First-principles data

[r²SCAN] InGaZnO₄ (amorphous, quench rate = 3 K/ps), O atom (bonded to 3 In and 1 Zn; 3.40 Å from the defect) at an O vacancy holding two H (charge +2; as one H on metal and a hydroxyl; the missing O was bonded to 1 In, 1 Ga and 2 Zn; nearest metals Ga at 1.9 Å, Zn at 2.1 Å, Zn at 2.5 Å, In at 2.6 Å and Ga at 3.5 Å) (remark: such values missed their lab check; a learned potential made the glass; includes a lasting rearrangement of the glass): C_Q (e²qQ/h) of ¹⁷O = -2.35 MHz, asymmetry parameter of the nuclear quadrupole interaction = 0.75